Ga2AlPSb2 in I-4m2, tetragonal by LAK => computed E_g 1.00 eV
K2Ca2I5Br in Amm2 by GGA-PBEsol => harmonic average of the effective mass of holes over crystal directions 0.905 m₀, modulus of rigidity (Hill average) 8.36 GPa, Young's modulus E in the Hill approximation 21.58 GPa, highest Gamma-point phonon wavenumber of the calculated cell 198.6 cm⁻¹, mixing energy relative to KCaBr3 and KCaI3 in the Cmcm structure -2.590 meV per atom, Poisson's ratio (Voigt–Reuss–Hill average) 0.290